Simulation summary

clean (100) surface of TiN, S atom (in OS; bonded to O, and to Ti of the surface) of reacted SOCl2 (split into OS (on Ti) and 2 × Cl (on Ti)), θ = 0.86 nm⁻² | r2SCAN on r2SCAN+rVV10 geometries (remark: other products may be lower) | Bader charge of S (ground state): 0.19 e | Bader charge of S (with the core hole, counting its charge): 0.18 e | adsorbate's gain of Bader electrons with the core hole (which overstates the charge transfer): 0.80
hydroxylated m-HfO2(-111) slab with 2.3 singly coordinated and 2.3 bridge-bonded OH groups per nm² of surface, S atom (bonded to 2 O, and to O of the surface) of intact adsorbed SO2, θ = 0.76 nm⁻² | r2SCAN on r2SCAN+rVV10 geometries | Bader charge of S (ground state): 2.49 e
MoN (Pnma, no. 62), sulfur trapped by the nitrogen vacancy, S coordinated by 6 Mo and 6 N | r²SCAN | Bader charge of S: -1.06 e | Bader volume of S: 13.5 Å³
2H-MoS2 (P63/mmc), Cl on S's site next to Ta on Mo's site, 2H polytype, at the measured lattice, charge 0 | r²SCAN | Bader charge of S (one atom 2.5 Å from the defect's centre): -0.72 e | Bader charge of S (mean over 2 atoms 2.6 Å from the defect's centre): -0.71 e | Bader charge of Mo (mean over 2 atoms 2.6 Å from the defect's centre): 1.21 e | Bader charge of S (mean over 2 atoms 3.4 Å from the defect's centre, the lower in value of 2 sorts there): -0.70 e | Bader charge of S (one atom 3.4 Å from the defect's centre, the higher in value of 2 sorts there): -0.63 e | Bader charge of Mo (mean over 2 atoms 3.4 Å from the defect's centre): 1.22 e
4H-SiC (P63mc), B on C's site next to S on C's site, 4H polytype, charge +1, on the C site with 4 Si at 1.89 Å and the C site with 4 Si at 1.88 to 1.90 Å, atom: S with 4 Si at 2.17 to 2.20 Å, part of the defect | r²SCAN | Bader charge of S (ground state): -1.60 e
WN (Pm-3m, no. 221), sulfur trapped by the nitrogen vacancy, S coordinated by 4 W and 8 N | r²SCAN | Bader charge of S: -1.07 e | Bader volume of S: 15.7 Å³